DFT results

α-cristobalite SiO2(101) with 4.9 × 10¹⁴ F atoms per cm², etch step (*O)SiF3 + H(g) → *O• + SiHF3(g) (H• breaking the last Si-O back bond, from the Si side; once the site has reacted with 2 HF), A = 1.63 nm² per surface cell by r2SCAN+rVV10 -> Bader charge on the reacting Si atom in the transition state 3.28 e, Bader charge on the reacting O atom in the transition state -1.22 e, Bader charge on the reacting H atom in the transition state -0.59 e